amorphous indium gallium zinc oxide with an atomic ratio of In:Ga:Zn = 3:2:1, hydroxyl's O at interstitial H (charge +1)
functional: LAK with a full core hole on r²SCAN geometries
remark: such values missed their lab check; a learned potential made the glass; some sites include a lasting rearrangement of the glass
O K-edge NEXAFS centroid variability between sites (1 SD, n = 32): 0.27 eV
centroid of the O K-edge X-ray absorption spectrum from 528 to 548 eV, broadened by 1 eV, aligned to the experimental peak of ZnO and averaged over the 3 O sites coordinated by 1 Ga and 1 Zn: 539.24 eV
O K-edge XAS centroid (528–548 eV, 1 eV broadening, calibrated to the measured ZnO peak, averaged over the 4 O sites bonded to 2 In): 539.31 eV
centroid of the O K-edge X-ray absorption spectrum from 528 to 548 eV, broadened by 1 eV, aligned to the experimental peak of ZnO and averaged over the 8 O sites coordinated by 2 In and 1 Ga: 539.43 eV
centroid of the O K-edge X-ray absorption spectrum from 528 to 548 eV, broadened by 1 eV, aligned to the experimental peak of ZnO and averaged over the 4 O sites coordinated by 2 In and 1 Zn: 539.29 eV
centroid of the O K-edge X-ray absorption spectrum from 528 to 548 eV, broadened by 1 eV, aligned to the experimental peak of ZnO and averaged over the 5 O sites coordinated by 1 In and 1 Ga: 539.46 eV

a-InZnO (In:Zn = 1:1), Zn atom (bonded to 4 O at 1.89 to 2.04 Å), defect-free, melt-quenched sample 7
functional: DFT-r2SCAN
remark: such values missed their lab check; a learned potential made the glass
⁶⁷Zn quadrupolar coupling constant C_Q: 19.2 MHz
quadrupolar asymmetry: 0.80

BH2 adsorbate on Ir(111) precovered with acetylacetonate (acac) at an areal density of 3.1 nm⁻², 1.61 nm² cell, acac: acetylacetonate
functional: rev-vdW-DF2
remark: this method missed its lab check on clean surfaces; the layer rearranges into a lower form than its reference; an adsorbed state may be short-lived; the layer has a lower arrangement that the search missed; the search may have missed a lower arrangement of the layer
formation energy w.r.t. BH3(g) + H2(g): -1.80 eV

Al2O3 (amorphous, bare surface), surface O atom (bonded to 3 Al, and to Ti of the adsorbate; 0.5 Å below the adsorbate-free surface's top heavy atom) beside intact adsorbed TiCl4, 0.90 nm⁻² coverage
functional: r²SCAN ΔSCF on r²SCAN+rVV10 geometries
remark: its lab check passed, but had no case like this; one small patch, and a learned potential made the glass; at best metastable, as a reacted form is lower
binding energy E_b of the oxygen 1s level with respect to the vacuum level of the surface without adsorbates (calibrated to one measured line): 536.96 eV
E_B(O 1s) − E_B(substrate O 1s): 0.09 eV
initial-state contribution to the substrate-referenced oxygen 1s binding-energy shift: 0.56 eV
screening component of the substrate-referenced oxygen 1s binding-energy shift: -0.47 eV

self-trapped holes (a peroxide at charge +2) in amorphous InGaZnO4 (cooled at 270 K/ps)
functional: DFT-r2SCAN
remark: a learned potential made the glass; not checked against measurements, and a related check on crystals missed
inter-site SD of the +2/0 charge transition level (CTL) for sites at the top of the VB: 0.17 eV
standard deviation of the (+2/0) charge transition level above the VBM, across sites at the top of the valence band: 0.20 eV

monoclinic HfO2 (P21/c), Nb on Hf's site next to a vacancy of Hf, charge -3
functional: DFT-r2SCAN
net atomic charge from Bader analysis for one O atom 4.0 Å from the center of the defect: -1.29 e
net atomic charge from Bader analysis for one Hf atom 4.3 Å from the center of the defect: 2.62 e
net atomic charge from Bader analysis for one Hf atom 4.5 Å from the center of the defect: 2.65 e

GaS 4-layer slab, AbbA/BccB/CaaC/AccA stacking, registry given bottom first, anions in caps
functional: HSE06-D3(BJ) on r²SCAN+rVV10 geometries
remark: not checked against measurements
out-of-plane potential difference (top minus bottom, in vacuum): -14.1 mV
out-of-plane 2D polarization (positive upward): -0.125 pC/m

tetragonal lead titanate (#99), vanadium-for-Pb substitution
functional: DFT-r2SCAN
remark: this charge state isn't settled
Bader charge on V for defect charge state q = -1: 1.37 e